Simulation summary

We ran r²SCAN on SrMg2(PO4)2 in P-3 and found that its Frohlich mass (hole) is 7.6 m_e and its Frohlich mass (electron) is 0.51 m_e.
We ran r²SCAN on BaAuSeF in Cmme and found that its Frohlich mass (hole) is 0.57 m_e and its Frohlich mass (electron) is 0.58 m_e.
We ran r²SCAN on Sr3(BO3)2 in R-3c and found that its Frohlich mass (hole) is 2.9 m_e and its Frohlich mass (electron) is 0.48 m_e.
We ran r²SCAN on stannite-type Cu2ZnSiTe4 and found that its Frohlich mass (hole) is 0.37 m_e and its Frohlich mass (electron) is 0.22 m_e.
We ran r²SCAN on LiInS2 in Pna21 and found that its Frohlich mass (hole) is 1.4 m_e and its Frohlich mass (electron) is 0.34 m_e.
We ran r²SCAN on chalcopyrite Ga2AsP in I-42d and found that its Frohlich mass (hole) is 0.45 m_e and its Frohlich mass (electron) is 0.093 m_e.
When Ga7AlSb8 in F-43m is calculated with r²SCAN, the Frohlich mass (hole) is 0.28 m_e and the Frohlich mass (electron) is 0.036 m_e.
We ran r²SCAN on CuGaTeSe in Cc and found that its Frohlich mass (hole) is 0.35 m_e and its Frohlich mass (electron) is 0.081 m_e.
We ran r²SCAN on Sr2MgGe2O7 in P-42_1m and found that its Frohlich mass (electron) is 0.43 m_e.
We ran r²SCAN on monoclinic Cu2GeS3 in Cc and found that its Frohlich mass (hole) is 0.76 m_e and its Frohlich mass (electron) is 0.14 m_e.
We ran r²SCAN on β-NaFeO2-type MgSiN2 and found that its Frohlich mass (hole) is 1.8 m_e and its Frohlich mass (electron) is 0.37 m_e.
When Al4CO4 in Cmc2_1 is calculated with r²SCAN, the Frohlich mass (hole) is 8.6 m_e and the Frohlich mass (electron) is 0.40 m_e.
We ran r²SCAN on PrCl2F in P6_3/mmc and found that its Frohlich mass (hole) is 1.5 m_e and its Frohlich mass (electron) is 1.5 m_e.
We ran r²SCAN on Cu2ZnSiSeS3 in Cm and found that its Frohlich mass (hole) is 0.86 m_e and its Frohlich mass (electron) is 0.22 m_e.
We ran r²SCAN on Ga2S3 in Cm and found that its Frohlich mass (hole) is 2.3 m_e and its Frohlich mass (electron) is 0.37 m_e.
When Al2BiSb in I-42d is calculated with r²SCAN, the Frohlich mass (hole) is 0.40 m_e and the Frohlich mass (electron) is 0.062 m_e.
We ran r²SCAN on In3GaP4 in P-43m and found that its Frohlich mass (hole) is 0.52 m_e and its Frohlich mass (electron) is 0.091 m_e.
We ran r²SCAN on YAgTe2 in P-42_1m and found that its Frohlich mass (hole) is 0.43 m_e and its Frohlich mass (electron) is 0.41 m_e.
When CaSc2O4 in Pnma is calculated with r²SCAN, the Frohlich mass (hole) is 2.5 m_e and the Frohlich mass (electron) is 1.1 m_e.
We ran r²SCAN on DyAlO3 in Pnma and found that its Frohlich mass (hole) is 2.2 m_e and its Frohlich mass (electron) is 1.8 m_e.